Calculated properties

compound, symmetry, case, method, remark, G_ball/W [G₀/nm], area-normalized ballistic conductance [×10¹⁵ S/m²], ballistic conductance per unit area normalised by its bulk value, "relative conductivity σ/σ_bulk (constant-τ approximation, same τ for both)"
hexagonal rhenium (Re), P63/mmc, "freestanding 0.48-nm-thick (10-10)-oriented thin film, 4-atomic-layer slab, Re termination on both sides, each cut 0.80 Å above the adjacent layer, 300 K, current ∥ [0001]", PBEsol on rescaled r2SCAN geometries, not checked against measurements, 7.14, 1.16, 0.757, 0.662